Calculated properties

Rh atom dissolved interstitially in amorphous TeO2, averaged over the lowest-energy site in each cell
functional: r2SCAN+rVV10 on r2SCAN geometries
remark: not checked against measurements; a learned potential made the glass
(3+/1+) transition level above the valence band: 1.18 eV
(1+/1−) transition level above the valence band: 1.57 eV

the aqueous cleavage of the Si-O bond of SiF3-OSn(OH)3 (a cluster model of a silicate of Sn) by water, 3 further explicit waters, in pure water, associative path
functional: ωB97M-V/SMD//B3LYP-D4
remark: this method missed its lab check; in ωB97M-V/SMD it lies below a neighboring minimum, so is no barrier from that side; includes the metal's uptake of water; the metal may hold too few waters; forms with a further bridge, which can be much lower, were left out
relative Gibbs energy of TS2 (hydrogen transfer, 25 °C, separated reactants as zero): -29.2 kJ/mol

cubic ZnS (F-43m) containing 4.0×10²⁰ cm⁻³ substitutional In on Zn sites (1.56% site fraction), without spin-orbit coupling, periodic arrangement of neutral dopant atoms, undoped bulk r2SCAN cell dimensions
functional: LAK on r2SCAN geometries
remark: not checked against measurements; the conduction band edge is ill-defined
change in energy on doping of the lowest component of the split majority-spin conduction band edge: -0.626 eV
share of spectral weight held by the lowest level resulting from the splitting of the majority-spin CBM: 24 %
majority-spin energy shift due to doping of the second-lowest-lying level of the split conduction band bottom: 0.121 eV
majority-spin spectral weight of the second-lowest level of the split bottom of the conduction band: 75 %

bare Cu(111), surface Cu atom (bonded to 9 Cu, and to I of the adsorbate; level with the adsorbate-free surface's top heavy atom; one of 8 alike) beside reacted InI3 (split into In (on Cu) and 3 × I (on Cu)), coverage 1.14 per nm²
functional: r2SCAN ΔSCF on r2SCAN+rVV10 geometries
remark: its lab check passed, but had no case like this; other products may be lower
E_B(Cu 2p3/2) (E_F = 0, calibrated to one experimental line): 932.70 eV
binding energy offset of the copper 2p3/2 photoemission peak from the substrate's own peak: -0.11 eV
initial-state contribution to the Cu 2p3/2 core-level shift relative to the substrate peak: -0.25 eV
screening component of the substrate-referenced copper 2p3/2 binding-energy shift: 0.14 eV

O vacancy with added 2 H near the interface of SiO2 on relaxed Si0.5Ge0.5(001), d_int = 0.0 Å (in a-SiO2, from interface #1)
functional: HSE06 hybrid DFT
remark: one site in one model; not checked against measurements
binding energy (positive if bound) relative to 2 separate atoms of interstitial H 8.6 Å into the Si0.5Ge0.5 (Fermi level at the VBM of Si0.5Ge0.5): 2.18 eV
binding energy (positive if bound) relative to 2 separate atoms of interstitial H 8.6 Å into the Si0.5Ge0.5 (Fermi level at mid-gap of Si0.5Ge0.5): 2.73 eV
binding energy (positive if bound) relative to 2 separate atoms of interstitial H 8.6 Å into the Si0.5Ge0.5 (Fermi level at the CBM of Si0.5Ge0.5): 1.80 eV

gaseous YCp2Br, name: bromobis(cyclopentadienyl)yttrium
functional: ωB97M-V//ωB97X-D3(BJ)
remark: not checked against measurements
vertical ionization potential: 8.50 eV
first adiabatic ionization energy: 8.18 eV
vertical first electron affinity: 0.32 eV
electron affinity E(optimized neutral) − E(optimized anion): 0.49 eV
negative-ion vertical detachment energy: 0.50 eV

slab model of the monoclinic Hf0.5Zr0.5O2 (001) surface (P21/c, free-standing, 6 cation layers), Hf and Zr planes in alternation, 2×1 cell, bare slab, 2 Dy substituted for Hf and 1 O vacancy per 53 Å² cell, dopants in the next-to-surface cation layer of the pre-doping lower-vacuum-level face
functional: r2SCAN+rVV10
remark: not checked against measurements
average effective coordination number of Dy: 5.85
average Dy–ligand distance in the first coordination shell: 2.232 Å
average net Bader charge per Dy atom: 2.09 e
distance between the two closest Dy atoms: 3.57 Å
shortest Dy–vacancy distance d(Dy–V_O): 2.00 Å
average bond vector change in regions remote from the dopants: 0.06 Å

pristine Si0.5Ge0.5(100) with buckled dimers in a p(2×2) arrangement, C atom (bonded to 3 H and Al; one of 2 alike) of intact adsorbed AlMe2Cl, surface concentration Γ = 0.82 nm⁻²
functional: r2SCAN on r2SCAN+rVV10 geometries
remark: one random arrangement of the alloy; at best metastable, as a reacted form is lower
atoms-in-molecules (AIM) charge on C in the ground state: -0.67 e
q_Bader(C) with the core hole (hole charge included): -1.36 e
gain in QTAIM electron population of the adsorbate due to the core hole (exaggerates the charge transfer): 0.20
peak-to-peak variation of the initial-state carbon 1s shift among like atoms: 0.15 eV

silicon oxycarbide (amorphous, 9 at% C, 0 at% H, model formula Si42C10O64), reaction Si-C + H2S → Si-SH + H-C of one molecule with one Si-C bond, at one 1.97 Å bond picked for a low product, with the attacked Si bonded to 3 O and 1 C, and the leaving C to 4 Si at angles of 100°, 110° and 111° to the bond, with the molecule beside it, before it reacts
functional: r2SCAN+rVV10
remark: the glass is a bond-switching model
Si···C separation of the attacked centre and the leaving atom: 1.97 Å
distance of the molecule's sulfur atom from the attacked silicon atom: 5.37 Å
distance between the attacking molecule's sulfur and the transferring hydrogen: 1.34 Å
distance between the leaving C and the transferred H: 5.32 Å

short-circuited VN(001)/KNbO3(001)/VN(001) heterostructure with KNbO3 in the tetragonal P4mm phase, 17 cation planes thick, ending in KO, rock-salt VN strained to fit the film, started as one domain, polarity named as it started
functional: r2SCAN+rVV10
remark: not checked against measurements; the film split into two opposed domains, so its polarization and field are only means; carriers spilled into the film in r2SCAN+rVV10, so barriers and fields reflect a pinned band edge, not the interface
out-of-plane polarization of the mid-film structure, evaluated at zero field: 4.9 μC/cm²

RuSi (Pm-3m), Rh on Si's site, rich limits set by the pure elements or spontaneous vacancies, ignoring other compounds
functional: optB86b-vdW on r2SCAN geometries
remark: not checked against measurements
Rh impurity formation energy in the Ru-rich limit, referenced to bulk Rh: 1.37 eV
Rh impurity formation energy in the Si-rich limit, referenced to bulk Rh: 1.97 eV

hafnium zirconate (HfZrO4) (Pc, monoclinic), complex of N replacing O and Sc replacing Hf, polar orthorhombic phase, alternating Hf/Zr (001) layers, charge state +3, S = 1/2, O site coordinated by 2 Hf and 1 Zr (average distance 2.11 Å), approximately C1 symmetry
functional: r2SCAN on HSE06 geometries
total spin population on the Hf atoms: 0.00 electrons
total spin population on the N atoms: 0.55 electrons
total spin population on the O atoms: 0.42 electrons
total spin population on the Sc atoms: 0.01 electrons
total spin population on the Zr atoms: 0.02 electrons

gas-phase ligand exchange between SiH2Br2 and AlH3 to form SiH3Br and AlH2Br
functional: CCSD(T)//ωB97X-D3(BJ)
remark: not checked against measurements
298 K reaction enthalpy: -76.7 kJ/mol

the intermediate in the aqueous cleavage of the Si-O bond of SiF3-OSi(OH)3 (a cluster model of SiO2) by acid hydrolysis with H3O⁺, no further explicit waters, etchant at 1 mol/L, associative path; at this point: adduct
functional: B3LYP-D4/C-PCM
d(Si–O) for the bond to the leaving group: 1.833 Å

polar orthorhombic (Pca21) HfO2 with Al on 6.25% of the cation sites and Nb on 6.25% of the cation sites, (001) film, -2% biaxial strain, Hf28Al2Nb2O64 SQS cell, homogeneous polarization switching via Pbcm with O crossing the cation planes
functional: r2SCAN meta-GGA
remark: not checked against measurements
ΔE_sw (switching barrier): 149.6 meV per formula unit
E_reversed − E_initial (dopants fixed in place): 1.9 meV per formula unit
c-axis spontaneous polarization, half the polarization change on switching: 72.1 μC/cm²

C on O's site with added H near the interface of amorphous SiO2 on amorphous InGaZnO4 (model 2), 1.9 Å into the amorphous InGaZnO4 from interface 1
functional: HISS
remark: one site in one model; includes a wider rearrangement of the stack; an unsure charge correction; its depth differs with its charge; not checked against measurements
binding energy of H relative to a free H atom (positive if bound), Fermi level at the CBM of amorphous InGaZnO4: 3.84 eV

gas-phase reaction e + LaCl3(CO) → CO⁺ + LaCl3 + 2e
functional: B2GP-PLYP-D3(BJ)//ωB97X-D3(BJ)
remark: not checked against measurements
0 K thermochemical limit for the reaction: 14.57 eV

Ag atom dissolved interstitially in amorphous InGaZnO4, +1 charge state, Fermi level at the middle of the gap, averaged over supercells using the most stable site in each
functional: r2SCAN+rVV10 on r2SCAN geometries
remark: not checked against measurements; a learned potential made the glass
E_sol (ref. bulk Ag): -0.10 eV
solution energy relative to a free silver atom: -3.27 eV

the aqueous cleavage of the Si-Ge bond of SiH2(GeH3)-GeH3 (a cluster model of SiGe) by HF2⁻, 4 further explicit waters, etchant at 1 mol/L, associative path
functional: ωB97M-V/C-PCM//B3LYP-D4
remark: this method missed its lab check; no saddle was found, so a constrained structure stands in for it; in ωB97M-V/SMD it lies below a neighboring minimum, so is no barrier from that side
Gibbs energy of the Si–Ge cleavage transition state (TS2) at 25 °C measured from the reactants at infinite separation: 72.1 kJ/mol

aqueous oxidation of the Si-H bond of Si(SiH3)(OH)2-H (a cluster model of silicon) by peracetic acid with HF, microsolvated by 3 additional waters, 1 M etchant with its components preassociated, oxidation via a stepwise route
functional: ωB97M-V/SMD//B3LYP-D4
remark: this method missed its lab check; the change with temperature is unreliable
Gibbs free energy of activation ΔG‡ at 80 °C for the greatest climb from the reactants or any previously reached minimum: 113.7 kJ/mol
common logarithm of the transition-state theory (TST) rate per bond per second with 1 molar pre-associated etchant at 80 °C: -4.0

aqueous conversion of [HgBr(H2O)4]⁺ (distorted square pyramidal, singlet) to [HgBr(H2O)2]⁺ (T-shaped, singlet), reaction balanced with liquid water
functional: ωB97M-V/SMD//B3LYP-D4 with no outer waters
remark: not checked against measurements
Gibbs energy change under standard-state conditions at 25 °C: 4.9 kJ/mol

layered Ruddlesden-Popper perovskite Sr4Hf3O10, (001) film coherently strained by -2% in plane, P21/c, undistorted RP cell frame with a ≤ b
functional: r2SCAN+rVV10
remark: not checked against measurements; the Ruddlesden-Popper cell can't hold tilts that may lower it
lattice parameter a: 3.998 Å
lattice parameter b: 3.998 Å
c lattice parameter: 29.681 Å
volume per formula unit: 237.19 Å3
mean octahedron–anion–octahedron bond angle: 158.9 °
max. cell-angle deviation from 90°: 0.2 °

(100)-oriented MgO with a clean surface, ligand transfer O* + MoF6 → O-MoF5* + F*, which hands F to a top Mg atom (originally bonded to 5 O), surface area of 1.41 nm² per cell
functional: r2SCAN+rVV10
ΔZPE of activation from the adsorbed state: -0.06 eV
zero-point contribution to the energy of the transition state above the separated reactants: 0.00 eV
zero-point correction to the adsorption energy before reaction: 0.06 eV

bixbyite yttrium(III) oxide, complex of Si replacing Y and the O vacancy, charge -3, C1 symmetry, local vibrational mode: the only one, mainly a stretch of O-Si
functional: RPBE at r2SCAN's lattice
remark: its lab check passed, but had no case like this
harmonic vibrational frequency: 704 cm^-1

zinc-blende ZnS (F-43m, cubic), Be replacing Zn, using elemental reference phases for the atomic chemical potentials
functional: HSE06 hybrid DFT
remark: not checked against measurements
midgap formation energy: -0.28 eV
most stable charge state with the Fermi level at midgap: 0.00 e
defect formation energy of the 0 charge state for E_F at the valence band edge: -0.28 eV

amorphous Hf2Si2O5N2, one H2 molecule, at one cell's bottleneck, in a ring of 3 Hf, 2 Si, 2 N and 3 O atoms, centred 1.61 Å from the nearest atom of the undisturbed glass, closest contact H to O 1.75 Å
functional: r2SCAN+rVV10
remark: a learned potential made the glass
length of the jump through the saddle point: 3.9 Å
max net atomic shift over the hop (glass atoms only): 0.2 Å
activation energy for that single hop out of the shallower well (coarser computational settings): 1.01 eV
diffusion barrier of that individual hop from its more stable site, with coarser settings: 1.13 eV

β-Si3N4(0001) covered with NH2 (6.0 nm⁻²) and NH (6.0 nm⁻²), band of the twist of NH2 bonded to Hf and Si (mixed with the rock of NH2 bonded to Hf and Si; the lower in wavenumber of 2 such; one mode per cell) at the reacting site before the step N-HfCl2(NH2)* + NH3 → N-HfCl(NH2)2* + HCl (earlier: HfCl4 binds at N-H and loses Cl as HCl, then NH3 replaces the grafted group's Cl with NH2, releasing HCl), in-plane cell area of 1.5 nm²
functional: DFT (PBEsol)
remark: such values missed their lab check in r2SCAN+rVV10
harmonic frequency: 924 cm^-1

tetragonal lead titanium oxide, Ba replacing Ti, using elemental reference phases for the atomic chemical potentials
functional: HSE06 hybrid DFT
remark: a hybrid suits this metal reservoir poorly; not checked against measurements
midgap formation energy: 4.90 eV
most stable charge state with the Fermi level at midgap: -2 e
defect formation energy of the 0 charge state for E_F at the valence band edge: 6.81 eV
defect formation energy of the -2 charge state for E_F at the valence band edge: 8.01 eV

bare (100)-oriented TiN surface, one impact of a neutral 50 eV Ar atom, incident along the surface normal, impact point 0.1 Å from the centre of the widest gap among the topmost atoms, path 1.40 Å from one top N and 1.58 Å from another top N, substrate at 0 K, snapshot at maximum force on the projectile
functional: r2SCAN molecular dynamics
remark: one trajectory, not a mean
force acting on the projectile: 27.5 eV/Å
projectile distance to the closest titanium atom: 1.69 Å
projectile depth d below the host's uppermost atom (d < 0 above it): -0.59 Å
projectile kinetic energy E_k: 25.15 eV

amorphous Ga-Zn oxide (Ga:Zn = 2:1), O atom (bonded to 3 Ga; 2.84 Å from the defect) at an O vacancy holding one H (charge -1; as H on metal; the missing O was bonded to 2 Ga and 1 Zn; nearest metals Ga at 1.4 Å, Zn at 1.8 Å, Ga at 2.2 Å, Ga at 3.1 Å and Ga at 3.2 Å)
functional: HSE06 on r2SCAN geometries
remark: such values missed their lab check; a learned potential made the glass; metals trap two of the electrons
¹⁷O quadrupole coupling constant (C_Q): 6.44 MHz

O vacancy in the near-interface region of crystalline monoclinic ZrO2(001) on amorphous SiO2, 6.2 Å from interface 2 in a-SiO2, coordinated by 2 Si
functional: TASK
remark: one site in one model; a metastable level in HSE06; includes a wider rearrangement of the stack; the same calculation in HSE06 missed its lab check
E_t − E_V (+1/0, m-ZrO2): 2.21 eV

amorphous oxide of Ga and Zn in the atomic ratio 1:1, Zn atom (bonded to 4 O; 3.50 Å from the defect) at an O vacancy holding one H (charge -1; as H on metal; the missing O was bonded to 2 Ga and 1 Zn; nearest metals Ga at 1.2 Å, Ga at 1.8 Å, Zn at 2.1 Å, Ga at 3.4 Å and Ga at 3.7 Å)
functional: HSE06 on r2SCAN geometries
remark: such values missed their lab check; a learned potential made the glass; metals trap two of the electrons
⁶⁷Zn C_Q: 19.2 MHz